| Crystal | Space group | Method | Result |
|---|---|---|---|
| orthorhombic ScCuGa | Pnma, orthorhombic | r²SCAN | shortest Cu–Ga distance 2.42 Å; shortest Sc–Cu distance 2.86 Å |
| orthorhombic Y<sub>3</sub>Al<sub>5</sub> | Pnma, orthorhombic | r²SCAN | minimum Al–Al interatomic distance 2.67 Å; shortest Y–Al distance 2.95 Å |
| Ir2ZrGe | Cmcm | r²SCAN | shortest Ir–Ge distance 2.50 Å; shortest Zr–Ge distance 2.82 Å |
| tetragonal RbPaSeS<sub>2</sub> | P4/mmm, tetragonal | r2SCAN+rVV10 | shortest Pa–S distance 2.61 Å; shortest Pa–Se distance 2.75 Å; shortest Rb–Se distance 3.70 Å |
| triclinic C<sub>13</sub>H<sub>8</sub>Cl<sub>2</sub>N<sub>6</sub>O<sub>2</sub> | P-1, triclinic | r2SCAN+rVV10 | shortest H–N distance 1.02 Å; shortest C–H distance 1.08 Å; shortest O–N distance 1.22 Å; minimum N–N interatomic distance 1.28 Å; shortest C–N distance 1.33 Å; minimum C–C interatomic distance 1.37 Å |
| monoclinic Tl<sub>3</sub>Bi<sub>2</sub>TiTe<sub>6</sub> | C2/m, monoclinic | r2SCAN+rVV10 | shortest Ti–Te distance 2.88 Å; shortest Bi–Te distance 3.12 Å; shortest Tl–Te distance 3.34 Å |
| monoclinic Tl<sub>3</sub>YbS<sub>3</sub> | P2<sub>1</sub>/m, monoclinic | r2SCAN+rVV10 | shortest Yb–S distance 2.70 Å; shortest Tl–S distance 2.89 Å |
| Zn3MnCr8Te16 | R3m | r2SCAN+rVV10 | shortest Zn–Te distance 2.64 Å; shortest Mn–Te distance 2.67 Å; shortest Cr–Te distance 2.74 Å |
| monoclinic KYCuBr<sub>5</sub> | C2/c, monoclinic | r2SCAN+rVV10 | shortest Cu–Br distance 2.43 Å; shortest Y–Br distance 2.78 Å; shortest K–Br distance 3.20 Å |
| orthorhombic LaPt<sub>2</sub>Ge | Pnma, orthorhombic | r²SCAN | shortest Pt–Ge distance 2.54 Å; shortest La–Pt distance 3.07 Å |
| tetragonal Rh<sub>4</sub>Zn<sub>2</sub>InSn | P4/mmm, tetragonal | r²SCAN | shortest Rh–Sn distance 2.67 Å; shortest Rh–Zn distance 2.67 Å; shortest Rh–In distance 2.70 Å |
| MnNiAu | Cmcm | r²SCAN | shortest Mn–Ni distance 2.54 Å; shortest Ni–Au distance 2.64 Å |
| monoclinic BaAgSn<sub>2</sub>Se<sub>6</sub> | C2/c, monoclinic | r2SCAN+rVV10 | shortest Sn–Se distance 2.53 Å; shortest Ag–Se distance 2.54 Å; shortest Ba–Se distance 3.38 Å |
| rhombohedral NaAgCl<sub>3</sub> | R-3c, rhombohedral | r²SCAN | shortest Ag–Cl distance 2.55 Å; shortest Na–Cl distance 2.77 Å |
| monoclinic C<sub>10</sub>H<sub>12</sub>N<sub>6</sub>O<sub>2</sub> | P2<sub>1</sub>/c, monoclinic | r2SCAN+rVV10 | shortest H–O distance 0.97 Å; shortest C–H distance 1.08 Å; shortest C–N distance 1.31 Å; minimum C–C interatomic distance 1.38 Å |
| YTaRu2 | P4/mmm | r²SCAN | shortest Ta–Ru distance 2.72 Å; shortest Y–Ru distance 2.97 Å |